DFT results

Compound & Space group & System & Method & Remark & Result \\
\hline
Hf2ZrO6 & Imma & - & r²SCAN & - & mass density 7.11 g cm⁻³; energy relative to competing phases 39 meV per atom; E_coh 7.68 eV/atom \\
Ag5B2Ti2 & P-3m1 & - & r²SCAN & - & bulk modulus B0 122 GPa \\
Bi2Hf5Ir & I4/mcm & - & Meep, on r²SCAN & - & image contrast of the mask's dense lines 93.9 %; reticle-induced offset in best focus between two pitches 6.7 nm \\
ErGa6 & P4/nbm & - & r²SCAN with the coupling to phonons & - & linear specific heat coefficient at the r2SCAN level 4.00 mJ/(mol K²) \\
pentacopper silicide (Cu5Si) & P-62m & - & r²SCAN, from the optical spectrum & - & plasma frequency ωp of the free electrons 7.24 eV \\
K2O6PbU & Fm-3m & - & HSE & - & calculated minimum vertical gap between the valence and conduction bands 3.17 eV; mass density 6.84 g cm⁻³; energy relative to competing phases 25 meV per atom \\
marcasite-type osmium ditelluride & - & - & r²SCAN & - & mass density 10.61 g cm⁻³; energy relative to competing phases -146 meV per atom; E_coh 4.37 eV/atom \\
HNd2O2P & Cmcm & - & Meep, on r²SCAN+D4 with the gap of HSE06 & - & wire grid polarizer contrast ratio at 193 nm 36.6 dB; wire-grid polarizer transmittance at 193 nm 20 % \\
C4MoTi2V & P63/mmc & - & r²SCAN & - & shear modulus 210 GPa; E-modulus 512 GPa \\
CaHfN3Zr & C2/m & - & GGA-PBEsol & - & bulk modulus B0 212 GPa \\
GeV2O6 & C2/m & - & r²SCAN+U & - & mass density 4.93 g cm⁻³; energy relative to competing phases 41 meV per atom \\
AsGeScTe4 & Pnma & temperature: 900, bands: hse06, carriers: holes, doping: 19 & r²SCAN's bands fitted to HSE06's (with spin-orbit coupling) & - & band gap used in the calculation (HSE06 with spin-orbit coupling) 0.46 eV \\
H6La2Ni & I4/mmm & - & HSE & - & calculated electronic band gap 0.0 eV \\
Ge3NV5 & P63/mcm & - & r²SCAN & - & enthalpy of formation -0.6 eV/atom \\
Rh3Y4 & R-3m & - & GGA-PBEsol & - & volume per atom 22 Å3/atom \\
barium gallate (BaGa2O4) & Pna21 & (010)-oriented surface & r²SCAN & - & E_surf 0.9 J m-2 \\
BO4W & I41/a & - & r²SCAN+U & - & mass density 9.02 g cm⁻³; energy relative to competing phases 209 meV per atom \\
Ba4Bi2Cd2O12 & Amm2 & - & r²SCAN+rVV10 & - & ωp (E ∥ a) 0.81 eV; plasma frequency along the b axis 0.94 eV; plasma frequency along the c axis 0.97 eV; largest principal value of the plasma frequency tensor 0.97 eV \\
BeTe2Zn & I-42d & temperature: 300, mass of: Zn, mass: 24.3 & Boltzmann equation in r²SCAN+rVV10, with Zn's mass set to 24.3 & - & off-diagonal share of the phonon thermal conductivity at 300 K from r2SCAN Boltzmann transport with one atomic species assigned a different mass 0.84 %; r2SCAN BTE 4ph share of heat-carrying phonon scattering at T = 300 K with mass substitution on one element 18.5 %; phonon mean free path at 50% cumulative lattice thermal conductivity at 300 K (BTE, r2SCAN, one element's mass changed) 155.8 nm; r2SCAN phonon thermal conductivity in the a direction at 300 K from Boltzmann transport theory with one element's mass artificially altered 33.37 W/(m K); κl,b (300 K, BTE, r2SCAN, mass substitution on one element) 33.37 W/(m K); κL along c at 300 K (r2SCAN BTE, mass of one atomic species changed) 29.29 W/(m K) \\
barium selenite (BaSeO3) & Cc & - & DD-RSH-CAM with spin-orbit coupling & - & calculated difference between the lowest direct and fundamental band gaps (E_dir − Eg) in DD-RSH-CAM 0.00 eV \\
O4SeSi & P21 & - & r²SCAN+rVV10 & - & volume per atom 14 Å3/atom \\
Al3BS6 & Pmn21 & - & r²SCAN & - & reflectance at a wavelength of 58.4 nm from time-dependent density functional theory 8.5 %; reflectance at a wavelength of 30.4 nm from time-dependent density functional theory 0.22 %; TD-DFT optical penetration depth δp at λ = 58.4 nm 21.0 nm; TD-DFT optical penetration depth δp at λ = 30.4 nm 331.2 nm \\
Au2InLi4Sn & I-42d & - & r²SCAN & - & lowest principal plasma energy 6.02 eV; median-to-maximum ratio of the plasma frequencies along the three principal axes 1; flat-surface solar absorptance 24 %; luminous transmittance in daylight (10 nm film) 69 %; plasmonic quality factor −ε1/ε2 at 633 nm 3.43; power reflection coefficient at 633 nm 86 % \\
CaO4Sr3 & Pm-3m & - & r²SCAN & without LO-TO splitting & top zone-centre optical mode 348 1/cm \\
CaCs2H4 & I4/mmm & - & r²SCAN with the gap of HSE06, with independent particles & - & Im(ñ) of the film at 193 nm 0.78; real part of the film's complex refractive index at 193 nm 1.75 \\
In3Li2Sn3 & I-4m2 & start: r²SCAN & G₀W₀@r²SCAN & - & G0W0 electron lifetime at 2 eV 20.1 fs; G₀W₀ IMFP for 2 eV electrons 11.2 nm; hot-hole lifetime at 2 eV (G0W0) 3.9 fs; G0W0 hole inelastic mean free path at 2 eV 2.2 nm; G₀W₀ IMFP for 5 eV electrons 2.4 nm \\
Bi2La4Sb & I-42d & - & GGA-PBEsol & - & bulk modulus B0 57 GPa \\
LuCu & Pnma & - & r²SCAN+rVV10, from the optical spectrum & - & plasma frequency ωp of the free electrons 3.64 eV \\
LiPt2 & R-3m & - & r²SCAN & - & enthalpy of formation -0.4 eV/atom \\
Pd3Te4 & R-3m & spin-orbit: if heavy & the bands' velocities (r²SCAN, with PBEsol's spin-orbit correction) & - & unscreened plasma frequency ωp from the r²SCAN functional 4.67 eV \\
Ca5RhSm2 & P21/m & - & GGA-PBEsol & - & shear modulus 10 GPa; E-modulus 25 GPa \\
CuOPt2Ti3 & Fd-3m & - & r²SCAN & - & volume per atom 13 Å3/atom \\